With r²SCAN + spin-orbit coupling, we obtain for LaAuAl (Pnma, No. 62) (r²SCAN geometry, b < c < a setting) a ballistic conductance per area (across the (001) plane) of 0.314 ×10¹⁵ S/m², a ballistic conductance per area (across the (100) plane) of 0.358 ×10¹⁵ S/m², a ballistic conductance per area (across the (010) plane) of 0.383 ×10¹⁵ S/m², a ballistic conductance per area (across the (110) plane) of 0.377 ×10¹⁵ S/m², a ballistic conductance per area (across the (101) plane) of 0.352 ×10¹⁵ S/m² and a ballistic conductance per area (across the (011) plane) of 0.363 ×10¹⁵ S/m².
Calculations on Cs2In3 (I4/mmm, No. 139) (structure optimized with r2SCAN) with r2SCAN (remark: its Fermi surface is small, so slight doping could change this greatly; it has a gap, or nearly one, in some functional, so may be no metal) yield a ballistic conductance per area (across the (001) plane) of 0.00290 ×10¹⁵ S/m², a ballistic conductance per area (across the (100) plane) of 0.0113 ×10¹⁵ S/m², a ballistic conductance per area (across the (110) plane) of 0.0107 ×10¹⁵ S/m², a ballistic conductance per area (across the (101) plane) of 0.0105 ×10¹⁵ S/m² and a ballistic conductance per area (across the (111) plane) of 0.0103 ×10¹⁵ S/m².
With LAK, we obtain for Li2In (Cmcm) (r2SCAN structure, axes c < a < b) a ballistic conductance per area (across the (001) plane) of 0.566 ×10¹⁵ S/m², a ballistic conductance per area (across the (100) plane) of 0.477 ×10¹⁵ S/m², a ballistic conductance per area (across the (010) plane) of 0.374 ×10¹⁵ S/m², a ballistic conductance per area (across the (110) plane) of 0.472 ×10¹⁵ S/m², a ballistic conductance per area (across the (101) plane) of 0.514 ×10¹⁵ S/m² and a ballistic conductance per area (across the (011) plane) of 0.560 ×10¹⁵ S/m².
Calculations on Ca5Pd6Ge6 (Im-3m, No. 229) (structure optimized with r2SCAN) with r2SCAN yield a ballistic conductance per area (across the (001) plane) of 0.350 ×10¹⁵ S/m², a ballistic conductance per area (across the (110) plane) of 0.358 ×10¹⁵ S/m² and a ballistic conductance per area (across the (111) plane) of 0.326 ×10¹⁵ S/m².
With r2SCAN, we obtain for LiMgPdSn (F-43m, No. 216) (structure optimized with r2SCAN) a ballistic conductance per area (across the (001) plane) of 0.613 ×10¹⁵ S/m², a ballistic conductance per area (across the (110) plane) of 0.614 ×10¹⁵ S/m² and a ballistic conductance per area (across the (111) plane) of 0.642 ×10¹⁵ S/m².
With PBEsol, we obtain for LuPdGa (Pnma, No. 62) (r²SCAN geometry, b < a < c setting) a ballistic conductance per area (across the (001) plane) of 0.404 ×10¹⁵ S/m², a ballistic conductance per area (across the (100) plane) of 0.610 ×10¹⁵ S/m², a ballistic conductance per area (across the (010) plane) of 0.570 ×10¹⁵ S/m², a ballistic conductance per area (across the (110) plane) of 0.619 ×10¹⁵ S/m², a ballistic conductance per area (across the (101) plane) of 0.553 ×10¹⁵ S/m² and a ballistic conductance per area (across the (011) plane) of 0.535 ×10¹⁵ S/m².
Calculations on SrCa2In2Ge (Cmcm, No. 63) (r2SCAN-relaxed structure, a < b < c) with PBEsol yield a ballistic conductance per area (across the (001) plane) of 0.121 ×10¹⁵ S/m², a ballistic conductance per area (across the (100) plane) of 0.377 ×10¹⁵ S/m², a ballistic conductance per area (across the (010) plane) of 0.114 ×10¹⁵ S/m², a ballistic conductance per area (across the (110) plane) of 0.355 ×10¹⁵ S/m², a ballistic conductance per area (across the (101) plane) of 0.359 ×10¹⁵ S/m² and a ballistic conductance per area (across the (011) plane) of 0.131 ×10¹⁵ S/m².
With HSE06, we obtain for C14 HfAl2 (P63/mmc) (r2SCAN structure) a ballistic conductance per area (across the (0001) plane) of 0.185 ×10¹⁵ S/m², a ballistic conductance per area (across the (10-10) plane) of 0.176 ×10¹⁵ S/m², a ballistic conductance per area (across the (11-20) plane) of 0.179 ×10¹⁵ S/m² and a ballistic conductance per area (across the (10-11) plane) of 0.184 ×10¹⁵ S/m².
Calculations on YPd2Ge (Pnma, No. 62) (r2SCAN-relaxed structure, c < b < a) with LAK yield a ballistic conductance per area (across the (001) plane) of 0.165 ×10¹⁵ S/m², a ballistic conductance per area (across the (100) plane) of 0.225 ×10¹⁵ S/m², a ballistic conductance per area (across the (010) plane) of 0.302 ×10¹⁵ S/m², a ballistic conductance per area (across the (110) plane) of 0.254 ×10¹⁵ S/m², a ballistic conductance per area (across the (101) plane) of 0.195 ×10¹⁵ S/m² and a ballistic conductance per area (across the (011) plane) of 0.226 ×10¹⁵ S/m².
Calculations on tetra-auricupride (CuAu) (structure optimized with r2SCAN) with LAK (remark: the lattice has imaginary phonons at 295 K in one or more functionals) yield a ballistic conductance per area (across the (001) plane) of 0.873 ×10¹⁵ S/m², a ballistic conductance per area (across the (100) plane) of 1.01 ×10¹⁵ S/m², a ballistic conductance per area (across the (110) plane) of 0.963 ×10¹⁵ S/m², a ballistic conductance per area (across the (101) plane) of 0.929 ×10¹⁵ S/m² and a ballistic conductance per area (across the (111) plane) of 0.980 ×10¹⁵ S/m².
Calculations on Re3As7 (Im-3m, No. 229) (structure optimized with r2SCAN) with r2SCAN yield a ballistic conductance per area (across the (001) plane) of 0.229 ×10¹⁵ S/m², a ballistic conductance per area (across the (110) plane) of 0.226 ×10¹⁵ S/m² and a ballistic conductance per area (across the (111) plane) of 0.229 ×10¹⁵ S/m².
With r2SCAN, we obtain for half-Heusler NiZnSb (remark: not checked against measurements) a ballistic conductance per area (across the (001) plane) of 0.754 ×10¹⁵ S/m², a ballistic conductance per area (across the (110) plane) of 0.742 ×10¹⁵ S/m², a ballistic conductance per area (across the (111) plane) of 0.784 ×10¹⁵ S/m² and a ballistic conductance per area (mean over all planes) of 0.761 ×10¹⁵ S/m².